DFT results

| Compound | Case | Functional | Remark | log10 of the ratio of the uptake rate on Ru(0001) to that on SiOCH at 150 °C |
|---|---|---|---|---|
| bare Ru(0001) versus methylated amorphous SiO2 (a model of SiOCH), with 2.8 Si-CH3 and 1.4 OH per nm² | initial uptake of tricarbonyl(2,3-dimethylbutadiene)ruthenium after the inhibitor butanal (100 Pa; a layer with a one-molecule gap in each cell wherever it stays), precursor at 10 Pa | transition-state theory on rev-vdW-DF2//r2SCAN+rVV10 (no better than guessing on published processes) | this method missed its lab check on sticking probabilities; first steps on ideal surfaces, not a film's selectivity; one patch of a glass that a learned potential made; the slab may have a lower form; this approach missed its lab check on selectivity; uptake on Ru(0001) may be too high; uptake on SiOCH may be too low | 14.3 |